Computed values

PBE0-D3(BJ) predicts that the gas-phase reaction Te(NEt2)2 → Te(NEt2) + NEt2 has a Te-N distance to the leaving ligand in the reactant of 2.024 Å, a total Wiberg-Mayer bond order to the leaving ligand of 0.87, a relaxed force constant of the bond that breaks of 229 N/m, a Bader charge on the leaving ligand in the reactant of -0.45 e and an electronic dissociation energy to unrelaxed fragments of 200 kJ/mol.
r2SCAN with semicore states gives a Ga atom (bonded to 4 O at 1.79 to 1.90 Å) (the higher in coupling of 2 such) in amorphous In-Ga-Zn oxide (In:Ga:Zn = 3:2:1) (defect-free, quenched sample 1) (remark: such values missed their lab check; a learned potential made the glass) a quadrupole coupling C_Q of ⁷¹Ga of 18.4 MHz.
harmonic transition-state theory on RPBE//rev-vdW-DF2 gives the reaction AlCpCl* → Al(Cp)* + Cl* on Al/Rh-terminated RhAl(110) a log10 of the forward rate constant in s⁻¹ (200 °C) of 11.6, a log10 of the forward rate constant in s⁻¹ (300 °C) of 12.1, a log10 of the forward rate constant in s⁻¹ (400 °C) of 12.4 and a log10 of the backward rate constant in s⁻¹ (300 °C, per site at unit coverages) of 8.6.
rev-vdW-DF2 predicts that dissociation of adsorbed CH into C* and H* on W(110) has a C-H distance in the transition state (breaking bond) of 1.58 Å, a magnitude of the transition state's imaginary frequency (rigid slab) of 1037 cm-1, a net Bader charge on the adsorbate in the transition state of -1.28 e and a zero-point correction to the forward barrier of -0.13 eV.
transition-state theory on HSE06-D3(BJ)//r2SCAN+rVV10 predicts that Mo(CO)6 adsorbed on a full inhibitor layer of butylphosphonic acid (bound by BuPO3H2 + OH* → PC4H10O3* + H2O; 5.4 per nm²) on OH-terminated amorphous Al2O3 (7.2 OH nm⁻²) (cell footprint 1.11 nm², gas pressure set to 10 Pa) (remark: not checked against measurements; one patch of a glass that a learned potential made; the reference layer relaxed to a lower form; the slab has a lower form; with estimated vibrations) has a log10 of the equilibrium fractional coverage by the intact molecule, ignoring reactions (250 °C) of -8.7.
r2SCAN + SOC + Boltzmann transport with a constant relaxation time gives MgPt5P [P4/mmm] (r2SCAN structure) (remark: the same calculation in r2SCAN missed its lab check on Hall coefficients for a constant mean free path) an ordinary weak-field Hall coefficient at 295 K (negative if electron-like) (field along a) of 5.90 ×10⁻¹⁰ m³/C, an ordinary weak-field Hall coefficient at 295 K (negative if electron-like) (field along c) of 0.706 ×10⁻¹⁰ m³/C and an ordinary weak-field Hall coefficient at 295 K (negative if electron-like) (averaged over directions) of 4.17 ×10⁻¹⁰ m³/C.
HSE06-D3(BJ)//r2SCAN+rVV10 gives the reaction OH* + Hacac → acac* + H2O (Hacac = acetylacetone (enol)) on amorphous MoO3 with 4.1 OH per nm² (a model of molybdenum's native oxide) (1.46 nm² cell) (remark: r2SCAN+rVV10 missed its lab check on barriers; a structure isn't fully relaxed; one patch of a glass that a learned potential made) an activation barrier (from the adsorbed state) of 0.17 eV.
ωB97M-V/SMD//B3LYP-D4 predicts that aqueous Si–O hydrolysis (cluster: SiF3-OSiH3, model for: SiO2, reagent: H2O, assisting species: HF) (3 extra explicit H2O, [etchant] = 1 M, associative alternative to the lowest pathway found) (remark: this method missed its lab check) has a Gibbs energy barrier at 25 °C (largest rise from the reactants or any minimum reached first) of 54.5 kJ/mol.
ωB97M-V/SMD//B3LYP-D4 with 12 explicit outer waters predicts that the neutral complex [B(H3SiO4)(OH)2] in water (trigonal planar, singlet, ligand bound by 1 O, protonated at O ×3; ligand, in any protonation state: silicate) has a total intrinsic atomic orbital charge on the outer waters of 0.19 e.
r2SCAN ΔSCF predicts that the C–F complex (C_i–F_i) in diamond cubic elemental silicon [Fd-3m] (charge -1, atom: C with 3 Si at 1.76 to 1.82 Å, part of the defect) (remark: such values missed their lab check; one k-point can split like atoms by about 0.3 eV) has a core-level C 1s binding-energy shift (relative to C on Si's site at charge 0) of -2.89 eV, an initial-state part of the C 1s shift (relative to C on Si's site at charge 0) of -2.90 eV and a final-state (screening) part of the C 1s shift (relative to C on Si's site at charge 0) of 0.01 eV.
r2SCAN+rVV10 predicts that an unsupported (010) nanosheet comprising 6 cationic layers of orthorhombic Pca21-HfO2 (polar c axis, 1 NH substituting for O per face in a 26 Å² surface cell) (remark: not checked against measurements; sensitive to the arrangement of H) has a magnitude of the difference between its faces' vacuum levels of 0.00 eV and a change in ionisation energy from the bare film (from the bulk band edge, mean of both faces) of -0.84 eV.
RPBE on rescaled rev-vdW-DF2 geometries predicts that F in place of one Si atom 3.1 Å below the Si-terminated PtSi(011) surface (axes b < a < c) (remark: the same calculation in rev-vdW-DF2 missed its lab check on pure metals) has a substitution energy (F taken from gaseous HF minus ½ H2, Si returned to solid Si) of 2.57 eV and a segregation energy (from the like site 5.1 Å deep, negative if this site is favored) of 0.00 eV.
RPBE-D3//r2SCAN+rVV10 predicts that W(NtBu)2(NMe2)2 adsorbed on α-cristobalite SiO2(101) with 4.9 single silanols per nm² (non-dissociative adsorption, θ = 0.61 nm⁻²) (remark: the same calculation in r2SCAN+rVV10 missed its lab check) has an adsorption energy (negative if bound) of -1.02 eV.
r2SCAN+rVV10 predicts that an unsupported (010) nanosheet comprising 2 cationic layers of orthorhombic Pca21-Hf0.5Zr0.5O2 (polar c axis, alternating Hf/Zr planes, 2 × (O → 2 F) per 27 Å² surface cell on each side) (remark: not checked against measurements; it may have no barrier to the lower form; only metastable) has a change from the bulk in the spacing between cation layers 1 and 2 (counted from the surface, mean of both faces) of 0.3 %.
HISS gives V_O near the a-Al2O3/a-InGaZn4O7 interface (d = 6.7 Å from interface 2 into a-InGaZn4O7, first shell 1 Ga / 1 In / 1 Zn) (remark: one site in one model; a metastable level in HSE06; the glass itself may hold the carrier; not converged with the cell's size; a lower structure may be missing; the same calculation in HSE06 missed its lab check) a transition level above valence band of amorphous InGaZn4O7 (+2/+1) of 2.69 eV.
r2SCAN+rVV10 gives polar orthorhombic (Pca21) HfO2 with Al on 6.25% of the cation sites and compensating vacancies on 1.56% of the O sites, with the dopants filling adjacent cation planes in turn, normal to the polar phase's b axis (Hf30Al2O63 cell at zero stress, coherent polarization reversal via the tetragonal structure) (remark: not checked against measurements) a switching barrier of 32.3 meV per formula unit, an energy of the reversed state relative to the start, with the dopants left in place of 14.6 meV per formula unit and a spontaneous polarization (half the charge switched along c) of 45.7 μC/cm².